At the DFT (r2SCAN) level, Co2AgNaO4 (P-1) (remark: doubtful) shows an electron effective mass of 0.79 m_e.
At the DFT (PBEsol) level, the (001) surface plane of Be2Na2O3 (P21/c) (7.4-Å-thick slab) shows an electron affinity of 1.66 eV.
According to SCAN, BiMnSe2I (C2/m) has a magnetic moment of 1.00 μB/atom.
At the DFT (LDA) level, CrGe2Se2S (Immm) shows a volume of 19.0 Å³/atom.